{"formula": "a-Si3N4 surface bearing 4.3 NH2 groups and 4.3 NH groups per nm²", "case": "inhibitor layer of hexanethiol (bound by HexSH → C6H13S* + H*, opening a bond of the surface), supercell area 1.16 nm², surface density 0.9 molecules per nm²", "xc": "r²SCAN+rVV10", "remark": "one patch of a glass that a learned potential made; sensitive to the site; the slab has a lower form; this layer may not form", "fraction of surface area covered by the molecules' vdW spheres": 0.44, "maximum pinhole diameter [Å]": 5.6, "mean thickness of the molecular layer, from the surface to each molecule's top atom [Å]": 3.8}